{"compound": "baddeleyite-type HfO2", "system": "interstitial arsenic atom (As_i), net charge +3 e", "method": "HSE", "separation between arsenic and its 4th closest neighboring oxygen atom [Å]": 2.43, "bond-stretching force constant k between As and its 4th closest O atom [eV/Å²]": -0.9, "distance between As and its nearest Hf neighbour [Å]": 2.46, "As–Hf stretching force constant for the nearest Hf atom [eV/Å²]": 18.1}